crystal & system & method & remark & result \\
\hline
a shorted capacitor of polar (Pca21) ZrO2 (001) between Ti-ended TiN(111) electrodes & 8 cation planes thick, rock-salt TiN strained to fit the film, abrupt single-domain model, polarization counted from cubic fluorite, with 1/2 H added for each outermost cation at its top interface, polarized away from the top interface, at the interface that the polarization points toward & r2SCAN+rVV10 & not checked against measurements; the film reconstructed here & number of contacts per unit area between film O and electrode Ti atoms 22.5 per nm²; minimum d(O–Ti) across the interface (film O, electrode Ti) 2.01 Å; avg. contact length, film O to electrode Ti 2.15 Å; number of contacts per unit area between film Zr and electrode Ti atoms 22.5 per nm²; minimum d(Zr–Ti) across the interface (film Zr, electrode Ti) 2.74 Å; avg. contact length, film Zr to electrode Ti 3.19 Å \\
TiC(110)/FE-Hf$_{0.5}$Zr$_{0.5}$O$_2$(001) (Pca2_1)/TiC(110) junction at zero bias (short circuit) & 8 cation planes thick, ordered alloy, rock-salt TiC strained to fit the film, single domain, polarization counted from cubic fluorite, at the interface that the polarization points toward & r2SCAN+rVV10 & not checked against measurements; an electrode reconstructed; an interface reacted; the film reconstructed here & number of contacts per unit area between film O and electrode Ti atoms 17.7 per nm²; minimum d(O–Ti) across the interface (film O, electrode Ti) 2.03 Å; avg. contact length, film O to electrode Ti 2.15 Å; number of contacts per unit area between film Hf and electrode C atoms 6.3 per nm²; minimum d(Hf–C) across the interface (film Hf, electrode C) 2.17 Å; avg. contact length, film Hf to electrode C 2.24 Å \\